First-principles data

According to DFT-r2SCAN, Al10Ge2O19 [Cmc21] has a distance to the next valence band of 0.00 eV.
At the r2SCAN+U level, LaCo₃Cr₄O₁₂ [Im3̄, cubic] shows a mean spins with what they induce (Co) of 2 μB and a mean spins with what they induce (Cr) of 3 μB.
At the DFT-r2SCAN level, the 99Ru Mössbauer resonance in Nb₂Ru₃Pd₃ [Pmmm, orthorhombic] shows a mean isomer shift against Ru metal of -0.10 mm/s.
At the r2SCAN shifted to the HSE06 gap level, Sr₅Ru₂N₇ [P1̄, triclinic] shows a refractive index at 589 nm (at 39° from c) of 2.37, a refractive index at 589 nm (at 36° from b) of 2.64 and a refractive index at 589 nm (at 45° from a) of 3.18.
At the r2SCAN+U level, RaYCuFeO₅ [P4mm, tetragonal] shows an electron density of states mass of 2.2 m_e, an effective density of conduction states at 300 K of 8.3e+19 per cm³, a distance to the next conduction band of its spin of 1.89 eV, a hole mass of 0.56 m_e, a hole density of states mass of 2.5 m_e and an effective density of valence states at 300 K of 1e+20 per cm³.
At the DFT-r2SCAN level, RbNp(SO₄)₂ [P2₁/c, monoclinic] shows a net moment of 0.33 μB per atom.
According to DFT-r2SCAN, CsNd(SeO₃)₂ [C2/c, monoclinic] has a mean Bader basin volume (Cs) of 33.8 Å³, a mean Bader basin volume (Nd) of 16.6 Å³, a mean Bader basin volume (Se) of 15.8 Å³ and a mean Bader basin volume (O) of 16.3 Å³.
According to DFT-r2SCAN, phosphoryl nitride (PON) [Cc, monoclinic] has a mean electron mass of 0.86 electron masses.
According to DFT-r2SCAN, NaBe2AsH2 [P21/m] has an elastic constant (C46) of 4.3 GPa.
At the r2SCAN+rVV10 level, Ra₆Po₅ [C2/m, monoclinic] shows a cohesive energy of 3.57 eV/atom, a density of 6.80 g/cm³ and a formation energy with spin-orbit coupling of -1.464 eV/atom.
According to r2SCAN+rVV10, Y₃SbTe₂ [P3̄m1, trigonal] has an energy of formation of -1.53 eV per atom.
At the DFT-r2SCAN level, Ag2SnAsSe4 [P1] shows an elastic constant (C24) of 4.5 GPa, an elastic constant (C25) of -0.3 GPa, an elastic constant (C26) of 5.0 GPa, an elastic constant (C34) of 0.8 GPa, an elastic constant (C35) of -4.9 GPa and an elastic constant (C36) of 1.6 GPa.
At the DFT-r2SCAN level, TiTaMn [I4mm, tetragonal] shows a states at Fermi level with spin-orbit coupling of 0.87 per eV per atom and a cohesive energy with spin-orbit coupling of 5.19 eV/atom.
At the r2SCAN with spin–orbit coupling level, C₁₄H₂₄Ag₂F₄O₄S₄ [P1̄, triclinic] shows a valence spin splitting of 0.00 meV, a valence spin splitting coefficient α of 0.00 eV Å, a conduction spin splitting of 0.00 meV and a conduction spin splitting coefficient α of 0.00 eV Å.
At the DFT-r2SCAN level, zinc molybdenum oxide (ZnMoO₄) [P2₁/c, monoclinic] shows a quadrupole coupling size (Mo) of 3.20 MHz and a highest NQR line (Mo) of 0.858 MHz.
According to r2SCAN+U, Ac2MnScO6 [P4/mmm] has a volume of 13.2 Å³ per atom.
According to DFT-r2SCAN, Mn₅Pd₆Ge [C2/m, monoclinic] has an electrons per atom (filled shells, Mn 3d) of 5.4, a band centre from the Fermi level (filled shells, Mn 3d) of -3.43 eV, an electrons per atom (filled shells, Pd 4d) of 9.4, a band centre from the Fermi level (filled shells, Pd 4d) of -3.56 eV, an electrons per atom (filled shells, Ge 4s) of 1.5 and a band centre from the Fermi level (filled shells, Ge 4s) of -9.25 eV.
According to DFT-r2SCAN, Zr2V3Ni [P63/mmc] has a plasma frequency of 2.50 eV, a rms Fermi velocity of 2.24 ×10⁵ m/s, a resistivity times mean free path of 18.9 ×10⁻¹⁶ Ω m², a lowest plasma frequency of 2.11 eV, a highest plasma frequency of 3.12 eV and a resistivity times mean free path along best axis of 12.5 ×10⁻¹⁶ Ω m².
According to r2SCAN+rVV10, C₂₀H₁₃IO₂S [P1̄, triclinic] has a mean electron mass of 4.00 electron masses.
At the r2SCAN with spin–orbit coupling level, Li₃SrFeN₃ [R3̄, rhombohedral] shows a magnetic anisotropy constant of 0.68 MJ/m³, a magnetic anisotropy energy of 0.39 meV per magnetic atom, a magnetic anisotropy field of 4.5 T, a magnetic hardness parameter of 2.46, a bound on the energy product of 28 kJ/m³ and a spin magnetisation of 0.38 T.
According to DFT-r2SCAN, Y2AuZn [P4/mmm] has a unscreened plasma energy of free electrons of 3.95 eV, a least unscreened plasma energy over polarisations of 3.60 eV, a lowest plasmon of 12.25 eV, a plasmonic quality −ε1/ε2 at 633 nm of 0.15, a sunlight absorbed by an opaque piece of 44 % and a daylight through a 10 nm film of 38 %.
According to DFT-r2SCAN, Sn5AsP4 [Immm] has a field gradient Vzz (As) of -2.06 ×10²¹ V/m², a field gradient's asymmetry (As) of 0.65, a quadrupole coupling size (As) of 15.5 MHz and a highest NQR line (As) of 8.27 MHz.
According to r2SCAN shifted to the HSE06 gap, Cs₂AgF₆ [I4/mmm, tetragonal] has a computed onset above band gap of 0.02 eV, an onset of direct absorption at 10 per μm of 4.08 eV, a direct absorption at 589 nm of 3.0 per μm and an efficiency of an ideal solar cell 0.5 μm thick by direct absorption of 8.6 %.
At the DFT-r2SCAN level, LaIr2B2N [I4/mmm] shows a states at Fermi level with spin-orbit coupling of 0.18 per eV per atom and a cohesive energy with spin-orbit coupling of 6.68 eV/atom.
According to r2SCAN+U, MgNiCrO(PO₄)₂ [Pnma, orthorhombic] has an energy of formation of -2.35 eV per atom.
According to r2SCAN+rVV10, Fr₂KEuBr₆ [Fm3̄m, cubic] has an energy of formation of -1.95 eV per atom.
According to DFT-r2SCAN, MoB₂O₆ [Ibam, orthorhombic] has an electrons per atom (filled shells, Mo 4d) of 3.4, a band centre from the valence band top (filled shells, Mo 4d) of -4.70 eV, an electrons per atom (filled shells, B 2p) of 1.0, a band centre from the valence band top (filled shells, B 2p) of -5.64 eV, an electrons per atom (filled shells, O 2p) of 4.8 and a band centre from the valence band top (filled shells, O 2p) of -3.08 eV.
According to r2SCAN+rVV10, Na₂LiPaSe₄ [P2/m, monoclinic] has a field gradient Vzz (Li) of 0.014 ×10²¹ V/m², a field gradient's asymmetry (Li) of 0.76, a quadrupole coupling size (Li) of 0.013 MHz, a highest NQR line (Li) of 0.007 MHz, a field gradient Vzz (Pa) of -22.5 ×10²¹ V/m² and a field gradient's asymmetry (Pa) of 0.79.
At the r2SCAN+rVV10 level, Y₆MnAs₂ [P6̄2m, hexagonal] shows a magnetisation of 0.071 T and a spin polarisation at Fermi level of 32 %.
At the DFT-HSE06 level, Ag₂SnTe₂ [Pm, monoclinic] shows a computed least direct gap of 0.76 eV, a computed band gap with spin-orbit coupling of 0.45 eV and a computed least direct gap with spin-orbit coupling of 0.51 eV.
According to r2SCAN+rVV10, LiMnP2S6 [C2/c] has a mean spins with what they induce (Mn) of 4 μB.
According to r2SCAN+rVV10, K₃NaU₃S₈ [R3̄m, rhombohedral] has an effective density of valence states at 300 K of 6.3e+20 per cm³, a distance to the next valence band of its spin of 0.00 eV and a distance to the valence top of the other spin of 1.41 eV.